Simulation summary

Q: What does ωB97M-V/SMD//B3LYP-D4 give for the aqueous cleavage of the B-O bond of B(OH)2-OSi(OH)3 (a cluster model of borosilicate glass) by water (helped by H2PO4⁻) (with 3 extra explicit water molecules and 1 M etchant, via an associative route) (remark: this method missed its lab check)?
A: The ΔE‡_elec(gas) contribution to ΔG‡ (25 °C) is -125.6 kJ/mol, the continuum solvation contribution to the Gibbs energy of activation at 25 °C is 100.2 kJ/mol, the contribution of the zero-point energy change to the free energy of activation at 25 °C is -2.5 kJ/mol, the thermal correction to ΔH‡ at 25 °C (ZPE not included) is -4.3 kJ/mol and the −TΔ‡S (25 °C) is 64.4 kJ/mol.

Task: estimate the ωB97M-V/SMD//B3LYP-D4 result for the aqueous cleavage of the Si-N bond of Si(NH2)3-NHSi(NH2)3 (a cluster model of silicon nitride) by HF (3 further explicit waters, etchant at 1 mol/L, associative path) (remark: this method missed its lab check; probably overstates the barrier, as another protonated group would leave first; ωB97M-V's Si-N barriers are far below those from measured etch rates).
Answer: ΔE‡_elec(gas) contribution to ΔG‡ (25 °C) 57.7 kJ/mol, continuum solvation contribution to the Gibbs energy of activation at 25 °C 10.1 kJ/mol, contribution of the zero-point energy change to the free energy of activation at 25 °C -13.9 kJ/mol, thermal correction to ΔH‡ at 25 °C (ZPE not included) -0.1 kJ/mol and −TΔ‡S (25 °C) -0.3 kJ/mol

Q: What does ωB97M-V/SMD//B3LYP-D4 give for the aqueous cleavage of the In-O bond of In(OH)2(H2O)-OGa(OH)2(H2O) (a cluster model of an oxide of In, Ga, Zn or Sn, such as IGZO or ITO) by H2O2 (keeping its O-O bond) (microsolvated by 3 extra waters, 1 mol/L etchant, metal binds the entering ligand first) (remark: this method missed its lab check; the metal has fewer neighbors than in many solids, so may react far more easily than its film; the metal may hold too few waters; ωB97M-V's barriers on metals are below measured ones; forms with a further bridge, which can be much lower, were left out)?
A: The ΔE‡_elec(gas) contribution to ΔG‡ (25 °C) is 92.6 kJ/mol, the continuum solvation contribution to the Gibbs energy of activation at 25 °C is -49.1 kJ/mol, the contribution of the zero-point energy change to the free energy of activation at 25 °C is -0.6 kJ/mol, the thermal correction to ΔH‡ at 25 °C (ZPE not included) is -1.4 kJ/mol and the −TΔ‡S (25 °C) is 1.9 kJ/mol.

Task: estimate the ωB97M-V/SMD//B3LYP-D4 result for the aqueous cleavage of the Si-C bond of Si(OH)3-C2H5 (a cluster model of a low-k film, as made or after a plasma) by OH⁻ (3 further explicit waters, etchant at 1 mol/L, associative path) (remark: this method missed its lab check).
Answer: ΔE‡_elec(gas) contribution to ΔG‡ (25 °C) 109.3 kJ/mol, continuum solvation contribution to the Gibbs energy of activation at 25 °C 34.6 kJ/mol, contribution of the zero-point energy change to the free energy of activation at 25 °C -9.3 kJ/mol, thermal correction to ΔH‡ at 25 °C (ZPE not included) -1.2 kJ/mol and −TΔ‡S (25 °C) 3.9 kJ/mol

Task: estimate the ωB97M-V/SMD//B3LYP-D4 result for the aqueous cleavage of the Si-Si bond of SiF3-SiH3 (a cluster model of silicon) by HF (3 further explicit waters, etchant at 1 mol/L, associative path) (remark: this method missed its lab check; a lower path may exist).
Answer: ΔE‡_elec(gas) contribution to ΔG‡ (25 °C) 123.0 kJ/mol, continuum solvation contribution to the Gibbs energy of activation at 25 °C -62.2 kJ/mol, contribution of the zero-point energy change to the free energy of activation at 25 °C -1.7 kJ/mol, thermal correction to ΔH‡ at 25 °C (ZPE not included) 4.0 kJ/mol and −TΔ‡S (25 °C) 39.9 kJ/mol

Q: What does ωB97M-V/SMD//B3LYP-D4 give for the aqueous cleavage of the Si-O bond of Si(OH)2-O in the ring Si(OH)2O(Si(OH)2O)2 (a cluster model of strained SiO2) by OH⁻ (with 3 extra explicit water molecules and 1 M etchant, via an associative route) (remark: this method missed its lab check)?
A: The ΔE‡_elec(gas) contribution to ΔG‡ (25 °C) is 67.4 kJ/mol, the continuum solvation contribution to the Gibbs energy of activation at 25 °C is -7.8 kJ/mol, the contribution of the zero-point energy change to the free energy of activation at 25 °C is -8.6 kJ/mol, the thermal correction to ΔH‡ at 25 °C (ZPE not included) is -5.5 kJ/mol and the −TΔ‡S (25 °C) is 11.7 kJ/mol.

Q: What does ωB97M-V/SMD//B3LYP-D4 give for the aqueous cleavage of the Si-N bond of SiH3-NHSiH3 (a cluster model of hydrogen-rich nitride or polysilazane) by F⁻ (with 3 extra explicit water molecules and 1 M etchant, via an associative route) (remark: this method missed its lab check; rough, as its top isn't a saddle; ωB97M-V's Si-N barriers are far below those from measured etch rates)?
A: The ΔE‡_elec(gas) contribution to ΔG‡ (25 °C) is -3.3 kJ/mol, the continuum solvation contribution to the Gibbs energy of activation at 25 °C is 32.5 kJ/mol, the contribution of the zero-point energy change to the free energy of activation at 25 °C is -1.5 kJ/mol, the thermal correction to ΔH‡ at 25 °C (ZPE not included) is 1.2 kJ/mol and the −TΔ‡S (25 °C) is 46.0 kJ/mol.

Q: What does ωB97M-V/SMD//B3LYP-D4 give for the aqueous cleavage of the Si-Cl bond of Si(OSiH3)2(OH)-Cl (a cluster model of SiO2 with leftover Cl) by F⁻ (3 further explicit waters, etchant at 1 mol/L, associative path) (remark: this method missed its lab check)?
A: The ΔE‡_elec(gas) contribution to ΔG‡ (25 °C) is -142.2 kJ/mol, the continuum solvation contribution to the Gibbs energy of activation at 25 °C is 85.6 kJ/mol, the contribution of the zero-point energy change to the free energy of activation at 25 °C is 15.7 kJ/mol, the thermal correction to ΔH‡ at 25 °C (ZPE not included) is -5.6 kJ/mol and the −TΔ‡S (25 °C) is 69.6 kJ/mol.

Q: What does ωB97M-V/SMD//B3LYP-D4 give for the aqueous cleavage of the Si-Ge bond of SiH(OH)2-GeH3 (a cluster model of SiGe) by HF (3 further explicit waters, etchant at 1 mol/L, associative path) (remark: this method missed its lab check; ωB97M-V's barriers for Ge and SiGe are far above those from measured etch rates)?
A: The ΔE‡_elec(gas) contribution to ΔG‡ (25 °C) is 55.2 kJ/mol, the continuum solvation contribution to the Gibbs energy of activation at 25 °C is -54.9 kJ/mol, the contribution of the zero-point energy change to the free energy of activation at 25 °C is 4.5 kJ/mol, the thermal correction to ΔH‡ at 25 °C (ZPE not included) is -0.5 kJ/mol and the −TΔ‡S (25 °C) is 49.2 kJ/mol.

Task: estimate the ωB97M-V/SMD//B3LYP-D4 result for Si-O acid hydrolysis of Si(NHSiH3)2(OH)-OSiH3 (SiON cluster model) by H3O⁺(aq) (with 3 extra explicit water molecules and 1 M etchant, via an associative route) (remark: this method missed its lab check).
Answer: ΔE‡_elec(gas) contribution to ΔG‡ (25 °C) -44.8 kJ/mol, continuum solvation contribution to the Gibbs energy of activation at 25 °C 23.3 kJ/mol, contribution of the zero-point energy change to the free energy of activation at 25 °C 15.8 kJ/mol, thermal correction to ΔH‡ at 25 °C (ZPE not included) -9.5 kJ/mol and −TΔ‡S (25 °C) 75.6 kJ/mol

Q: What does ωB97M-V/SMD//B3LYP-D4 give for the aqueous cleavage of the Si-Ge bond of Si(OSiH3)(GeH3)2-GeH3 (a cluster model of SiGe under its native oxide) by HF2⁻ (3 further explicit waters, etchant at 1 mol/L, associative path) (remark: this method missed its lab check; rough, as its top isn't a saddle; ωB97M-V's barriers for Ge and SiGe are far above those from measured etch rates)?
A: The ΔE‡_elec(gas) contribution to ΔG‡ (25 °C) is -71.1 kJ/mol, the continuum solvation contribution to the Gibbs energy of activation at 25 °C is 62.8 kJ/mol, the contribution of the zero-point energy change to the free energy of activation at 25 °C is 6.5 kJ/mol, the thermal correction to ΔH‡ at 25 °C (ZPE not included) is -0.4 kJ/mol and the −TΔ‡S (25 °C) is 57.8 kJ/mol.

Task: estimate the ωB97M-V/SMD//B3LYP-D4 result for Si–O scission (cluster: Si(OSiH3)2(CH3)-OSiH3, model for: low-k OSG, etchant: aq. OH⁻) (with 3 extra explicit water molecules and 1 M etchant, via an associative route) (remark: this method missed its lab check).
Answer: ΔE‡_elec(gas) contribution to ΔG‡ (25 °C) -91.0 kJ/mol, continuum solvation contribution to the Gibbs energy of activation at 25 °C 69.3 kJ/mol, contribution of the zero-point energy change to the free energy of activation at 25 °C 15.9 kJ/mol, thermal correction to ΔH‡ at 25 °C (ZPE not included) -5.1 kJ/mol and −TΔ‡S (25 °C) 66.7 kJ/mol

Q: What does ωB97M-V/SMD//B3LYP-D4 give for the aqueous cleavage of the Ge-Si bond of Ge(SiH3)(OH)2-SiH3 (a cluster model of SiGe) by water (3 further explicit waters, in pure water, associative path) (remark: this method missed its lab check; ωB97M-V's barriers for Ge and SiGe are far above those from measured etch rates)?
A: The ΔE‡_elec(gas) contribution to ΔG‡ (25 °C) is 146.8 kJ/mol, the continuum solvation contribution to the Gibbs energy of activation at 25 °C is -37.1 kJ/mol, the contribution of the zero-point energy change to the free energy of activation at 25 °C is 3.1 kJ/mol, the thermal correction to ΔH‡ at 25 °C (ZPE not included) is -3.4 kJ/mol and the −TΔ‡S (25 °C) is 50.1 kJ/mol.

Task: estimate the ωB97M-V/SMD//B3LYP-D4 result for the aqueous cleavage of the Si-H bond of SiH2(GeH3)-H (a cluster model of SiGe) by HF2⁻ (3 further explicit waters, etchant at 1 mol/L, associative path) (remark: this method missed its lab check).
Answer: ΔE‡_elec(gas) contribution to ΔG‡ (25 °C) -19.2 kJ/mol, continuum solvation contribution to the Gibbs energy of activation at 25 °C 45.5 kJ/mol, contribution of the zero-point energy change to the free energy of activation at 25 °C 0.6 kJ/mol, thermal correction to ΔH‡ at 25 °C (ZPE not included) 1.9 kJ/mol and −TΔ‡S (25 °C) 44.3 kJ/mol

Q: What does ωB97M-V/SMD//B3LYP-D4 give for the aqueous cleavage of the Si-O bond of Si(OH)2-O in the ring Si(OH)2O(SiH2O)4 (a cluster model of SiO2) by acid hydrolysis with H3O⁺ (with 3 extra explicit water molecules and 1 M etchant, via an associative route) (remark: this method missed its lab check; probably too high, as the hydronium must stay beside the bond)?
A: The ΔE‡_elec(gas) contribution to ΔG‡ (25 °C) is -13.6 kJ/mol, the continuum solvation contribution to the Gibbs energy of activation at 25 °C is 30.3 kJ/mol, the contribution of the zero-point energy change to the free energy of activation at 25 °C is 7.0 kJ/mol, the thermal correction to ΔH‡ at 25 °C (ZPE not included) is -5.9 kJ/mol and the −TΔ‡S (25 °C) is 69.5 kJ/mol.

Task: estimate the ωB97M-V/SMD//B3LYP-D4 result for Si-Si bond oxidation in an aqueous medium with HO2⁻ as the oxidant (silicon represented by a SiH2(OH)-Si(SiH3)3 cluster) (stepwise oxidation mechanism, 3 additional explicit waters, etchant concentration 1 mol/L) (remark: this method missed its lab check).
Answer: ΔE‡_elec(gas) contribution to ΔG‡ (25 °C) 6.8 kJ/mol, continuum solvation contribution to the Gibbs energy of activation at 25 °C 21.7 kJ/mol, contribution of the zero-point energy change to the free energy of activation at 25 °C 1.8 kJ/mol, thermal correction to ΔH‡ at 25 °C (ZPE not included) -2.8 kJ/mol and −TΔ‡S (25 °C) 6.1 kJ/mol

Q: What does ωB97M-V/SMD//B3LYP-D4 give for the aqueous cleavage of the Ge-O bond of GeH(GeH3)2-OH (a cluster model of germanium) by HF (3 further explicit waters, etchant at 1 mol/L, associative path) (remark: this method missed its lab check)?
A: The ΔE‡_elec(gas) contribution to ΔG‡ (25 °C) is 32.5 kJ/mol, the continuum solvation contribution to the Gibbs energy of activation at 25 °C is -20.2 kJ/mol, the contribution of the zero-point energy change to the free energy of activation at 25 °C is -0.5 kJ/mol, the thermal correction to ΔH‡ at 25 °C (ZPE not included) is -1.4 kJ/mol and the −TΔ‡S (25 °C) is 55.1 kJ/mol.

Q: What does ωB97M-V/SMD//B3LYP-D4 give for the aqueous SiH2(OH)-SnH3 + HF2⁻ reaction (Si–Sn cleavage, SiGeSn cluster model) (adduct-free direct pathway, 1 M etchant, 3 added explicit waters) (remark: this method missed its lab check)?
A: The ΔE‡_elec(gas) contribution to ΔG‡ (25 °C) is -49.6 kJ/mol, the continuum solvation contribution to the Gibbs energy of activation at 25 °C is 54.0 kJ/mol, the contribution of the zero-point energy change to the free energy of activation at 25 °C is 1.0 kJ/mol, the thermal correction to ΔH‡ at 25 °C (ZPE not included) is -1.0 kJ/mol and the −TΔ‡S (25 °C) is 53.2 kJ/mol.

Task: estimate the ωB97M-V/SMD//B3LYP-D4 result for the aqueous cleavage of the Si-O bond of SiF3-OB(OH)3⁻ (a cluster model of borosilicate glass) by water (helped by H3PO4) (with 3 extra explicit water molecules and 1 M etchant, via an associative route) (remark: this method missed its lab check).
Answer: ΔE‡_elec(gas) contribution to ΔG‡ (25 °C) 3.7 kJ/mol, continuum solvation contribution to the Gibbs energy of activation at 25 °C 25.1 kJ/mol, contribution of the zero-point energy change to the free energy of activation at 25 °C -3.1 kJ/mol, thermal correction to ΔH‡ at 25 °C (ZPE not included) -2.0 kJ/mol and −TΔ‡S (25 °C) 3.0 kJ/mol

Task: estimate the ωB97M-V/SMD//B3LYP-D4 result for acid hydrolysis of the Si–N bond in the silicon nitride cluster model Si(NH2)2F-N(SiH3)2 by H3O⁺ in aqueous solution (with 3 extra explicit water molecules and 1 M etchant, via an associative route) (remark: this method missed its lab check; probably overstates the barrier, as another protonated group would leave first; ωB97M-V's Si-N barriers are far below those from measured etch rates).
Answer: ΔE‡_elec(gas) contribution to ΔG‡ (25 °C) 79.8 kJ/mol, continuum solvation contribution to the Gibbs energy of activation at 25 °C -44.9 kJ/mol, contribution of the zero-point energy change to the free energy of activation at 25 °C -3.1 kJ/mol, thermal correction to ΔH‡ at 25 °C (ZPE not included) -9.2 kJ/mol and −TΔ‡S (25 °C) 23.5 kJ/mol

Task: estimate the ωB97M-V/SMD//B3LYP-D4 result for the aqueous-phase reaction of F⁻ with SiH2(OH)-SiH2OH (Si cluster model) that breaks the Si-Si bond (with 3 extra explicit water molecules and 1 M etchant, via an associative route) (remark: this method missed its lab check).
Answer: ΔE‡_elec(gas) contribution to ΔG‡ (25 °C) -95.4 kJ/mol, continuum solvation contribution to the Gibbs energy of activation at 25 °C 86.2 kJ/mol, contribution of the zero-point energy change to the free energy of activation at 25 °C 12.4 kJ/mol, thermal correction to ΔH‡ at 25 °C (ZPE not included) -5.0 kJ/mol and −TΔ‡S (25 °C) 64.3 kJ/mol

Q: What does ωB97M-V/SMD//B3LYP-D4 give for aqueous Si–N bond cleavage in Si(NH2)F2-N(SiH3)2 (Si3N4 cluster model) by H2O with the assistance of H3PO4 (with 3 extra explicit water molecules and 1 M etchant, via an associative route) (remark: this method missed its lab check; probably overstates the barrier, as another protonated group would leave first; ωB97M-V's Si-N barriers are far below those from measured etch rates)?
A: The ΔE‡_elec(gas) contribution to ΔG‡ (25 °C) is 132.7 kJ/mol, the continuum solvation contribution to the Gibbs energy of activation at 25 °C is -51.4 kJ/mol, the contribution of the zero-point energy change to the free energy of activation at 25 °C is -13.6 kJ/mol, the thermal correction to ΔH‡ at 25 °C (ZPE not included) is 0.9 kJ/mol and the −TΔ‡S (25 °C) is -3.7 kJ/mol.

Task: estimate the ωB97M-V/SMD//B3LYP-D4 result for Ge-Ge scission by OH⁻(aq) (Ge model cluster: GeH(OH)2-GeH3) (with 3 extra explicit water molecules and 1 M etchant, via an associative route) (remark: this method missed its lab check; ωB97M-V's barriers for Ge and SiGe are far above those from measured etch rates).
Answer: ΔE‡_elec(gas) contribution to ΔG‡ (25 °C) -79.3 kJ/mol, continuum solvation contribution to the Gibbs energy of activation at 25 °C 93.3 kJ/mol, contribution of the zero-point energy change to the free energy of activation at 25 °C 2.1 kJ/mol, thermal correction to ΔH‡ at 25 °C (ZPE not included) -4.4 kJ/mol and −TΔ‡S (25 °C) 63.2 kJ/mol

Q: What does ωB97M-V/SMD//B3LYP-D4 give for the aqueous cleavage of the Ga-N bond of Ga(OH)2(H2O)-NHGa(OH)2(H2O) (a cluster model of GaN) by H2SO4 (3 further explicit waters, etchant at 1 mol/L, its parts already together, a path on which the metal first binds the new group) (remark: this method missed its lab check; the metal has fewer neighbors than in many solids, so may react far more easily than its film; the metal may hold too few waters; ωB97M-V's barriers on metals are below measured ones; forms with a further bridge, which can be much lower, were left out)?
A: The ΔE‡_elec(gas) contribution to ΔG‡ (25 °C) is 3.0 kJ/mol, the continuum solvation contribution to the Gibbs energy of activation at 25 °C is 73.1 kJ/mol, the contribution of the zero-point energy change to the free energy of activation at 25 °C is -8.3 kJ/mol, the thermal correction to ΔH‡ at 25 °C (ZPE not included) is 2.2 kJ/mol and the −TΔ‡S (25 °C) is -5.1 kJ/mol.

Task: estimate the ωB97M-V/SMD//B3LYP-D4 result for the aqueous oxidation of the Ge-Ge bond of GeH2F-GeH3 (a cluster model of germanium) by HO2⁻ (3 further explicit waters, etchant at 1 mol/L, multistep oxidation) (remark: this method missed its lab check; probably too high, as this functional overestimates saddles with a long O-O bond; ωB97M-V's barriers for Ge and SiGe are far above those from measured etch rates).
Answer: ΔE‡_elec(gas) contribution to ΔG‡ (25 °C) 74.0 kJ/mol, continuum solvation contribution to the Gibbs energy of activation at 25 °C 21.8 kJ/mol, contribution of the zero-point energy change to the free energy of activation at 25 °C -5.5 kJ/mol, thermal correction to ΔH‡ at 25 °C (ZPE not included) -1.7 kJ/mol and −TΔ‡S (25 °C) 3.4 kJ/mol

Task: estimate the ωB97M-V/SMD//B3LYP-D4 result for Hf–N bond cleavage in Hf(OH)3-NH2 (a cluster model of an oxidized hafnium nitride surface) by HF2⁻ in aqueous solution (microsolvated by 3 extra waters, 1 mol/L etchant, metal binds the entering ligand first) (remark: this method missed its lab check; the metal has fewer neighbors than in many solids, so may react far more easily than its film; the metal may hold too few waters; ωB97M-V's barriers on metals are below measured ones).
Answer: ΔE‡_elec(gas) contribution to ΔG‡ (25 °C) 9.3 kJ/mol, continuum solvation contribution to the Gibbs energy of activation at 25 °C 40.7 kJ/mol, contribution of the zero-point energy change to the free energy of activation at 25 °C 0.5 kJ/mol, thermal correction to ΔH‡ at 25 °C (ZPE not included) -2.2 kJ/mol and −TΔ‡S (25 °C) 4.7 kJ/mol

Task: estimate the ωB97M-V/SMD//B3LYP-D4 result for the aqueous cleavage of the Si-F bond of Si(OSiH3)3-F (a cluster model of fluorinated SiO2) by OH⁻ (with 3 extra explicit water molecules and 1 M etchant, via an associative route) (remark: this method missed its lab check; rough, as its top isn't a saddle).
Answer: ΔE‡_elec(gas) contribution to ΔG‡ (25 °C) -79.5 kJ/mol, continuum solvation contribution to the Gibbs energy of activation at 25 °C 52.8 kJ/mol, contribution of the zero-point energy change to the free energy of activation at 25 °C 7.6 kJ/mol, thermal correction to ΔH‡ at 25 °C (ZPE not included) -2.6 kJ/mol and −TΔ‡S (25 °C) 64.5 kJ/mol

Q: What does ωB97M-V/SMD//B3LYP-D4 give for aqueous-phase silicon–oxygen bond cleavage by H3PO4 in hydrogen silsesquioxane modeled as the SiH(OSiH3)2–OSiH3 cluster (with 3 extra explicit water molecules and 1 M etchant, via an associative route) (remark: this method missed its lab check)?
A: The ΔE‡_elec(gas) contribution to ΔG‡ (25 °C) is -96.1 kJ/mol, the continuum solvation contribution to the Gibbs energy of activation at 25 °C is 92.0 kJ/mol, the contribution of the zero-point energy change to the free energy of activation at 25 °C is 14.7 kJ/mol, the thermal correction to ΔH‡ at 25 °C (ZPE not included) is -6.5 kJ/mol and the −TΔ‡S (25 °C) is 72.7 kJ/mol.

Q: What does ωB97M-V/SMD//B3LYP-D4 give for the aqueous oxidation of the Ge-H bond of Ge(GeH3)2F-H (a cluster model of germanium) by HO2⁻ (3 further explicit waters, etchant at 1 mol/L, multistep oxidation) (remark: this method missed its lab check; probably too high, as this functional overestimates saddles with a long O-O bond; ωB97M-V's barriers for Ge and SiGe are far above those from measured etch rates)?
A: The ΔE‡_elec(gas) contribution to ΔG‡ (25 °C) is 145.5 kJ/mol, the continuum solvation contribution to the Gibbs energy of activation at 25 °C is -14.9 kJ/mol, the contribution of the zero-point energy change to the free energy of activation at 25 °C is -9.9 kJ/mol, the thermal correction to ΔH‡ at 25 °C (ZPE not included) is -1.1 kJ/mol and the −TΔ‡S (25 °C) is 1.6 kJ/mol.

Q: What does ωB97M-V/SMD//B3LYP-D4 give for ethylenediamine-assisted hydrolysis of the Si–N bond in the silicon nitride cluster model Si(NH2)2F-NHSiH3 in aqueous solution (with 3 extra explicit water molecules and 1 M etchant, via an associative route) (remark: this method missed its lab check; probably overstates the barrier, as another protonated group would leave first; ωB97M-V's Si-N barriers are far below those from measured etch rates)?
A: The ΔE‡_elec(gas) contribution to ΔG‡ (25 °C) is 102.1 kJ/mol, the continuum solvation contribution to the Gibbs energy of activation at 25 °C is -50.9 kJ/mol, the contribution of the zero-point energy change to the free energy of activation at 25 °C is -2.9 kJ/mol, the thermal correction to ΔH‡ at 25 °C (ZPE not included) is -6.0 kJ/mol and the −TΔ‡S (25 °C) is 14.1 kJ/mol.

Task: estimate the ωB97M-V/SMD//B3LYP-D4 result for Si–O bond cleavage in Si(NH2)2(OH)-OSiH3 (silicon oxynitride cluster model) by H2O in aqueous solution (extra explicit H2O: 3, medium: pure water, mechanism: associative) (remark: this method missed its lab check; probably overstates the barrier, as another protonated group would leave first).
Answer: ΔE‡_elec(gas) contribution to ΔG‡ (25 °C) 9.1 kJ/mol, continuum solvation contribution to the Gibbs energy of activation at 25 °C 44.0 kJ/mol, contribution of the zero-point energy change to the free energy of activation at 25 °C 1.4 kJ/mol, thermal correction to ΔH‡ at 25 °C (ZPE not included) -8.2 kJ/mol and −TΔ‡S (25 °C) 20.6 kJ/mol

Task: estimate the ωB97M-V/SMD//B3LYP-D4 result for Si–H bond cleavage by H2O in the Si(GeH3)F2–H cluster model of SiGe in aqueous solution (extra explicit H2O: 3, medium: pure water, mechanism: associative) (remark: this method missed its lab check).
Answer: ΔE‡_elec(gas) contribution to ΔG‡ (25 °C) 76.8 kJ/mol, continuum solvation contribution to the Gibbs energy of activation at 25 °C -48.0 kJ/mol, contribution of the zero-point energy change to the free energy of activation at 25 °C -5.4 kJ/mol, thermal correction to ΔH‡ at 25 °C (ZPE not included) -0.5 kJ/mol and −TΔ‡S (25 °C) 43.7 kJ/mol